When the (112) surface of ScZr5Ru8Bi2 [P4/mmm] is calculated with r2SCAN+rVV10, the specific surface energy is 2.2 J m-2.

When the (0 0 1) surface plane of Ta₄Co₃Au₂ [I4/mmm] is calculated with RPBE (remark: on (001), nearest to Au), the dissociative adsorption barrier of gas-phase H₂O (RPBE) is 1.67 eV and the RPBE transition-state energy for H₂O dissociation is 1.67 eV.

We ran r2SCAN+rVV10 on HfZrO₄ (HZO) [P1̄] and found that its E_form is -3.9 eV atom⁻¹.

When Ta₈Mo₄AsSe₂₃ [P1] is calculated with r2SCAN+rVV10, the magnetic moment is 0.0 μ_B/atom.

We ran HSEsol on RhTaO₄ [Pca2₁] and found that its theoretical minimum direct band gap is 3.02 eV, its theoretical fundamental gap including spin–orbit effects is 2.93 eV, its density ρ is 8.95 g cm⁻³ and its formation energy with respect to competing phases is 28 meV/atom.

When the (011̄2) surface plane of Cs₂InGaF₆ [R3] is calculated with r2SCAN+rVV10 (remark: perhaps lowered by a distortion), the specific surface energy is 0.3 J m-2.

When YTi₃O₆ [C2/m] (no spin) is calculated with r²SCAN, the E_form is -3.3 eV atom⁻¹.

When Sc₇GaN₇ [Cmcm] is calculated with r²SCAN, the volume is 12 Å3/atom.